Simulation summary

the cubic InP(100)/cubic ZnSe(100) interface, lattice match 2 was studied in r2SCAN+rVV10 with HSE06 band edges (remark: this method missed its lab check), where its CBO (InP − ZnSe) equals -0.86 eV.
Within r2SCAN+rVV10 with HSE06 band edges, the cubic CdSe(100)/cubic CdS(100) interface, lattice match 2 (remark: this method missed its lab check) is found to have a CBO (CdSe − CdS) of -0.15 eV.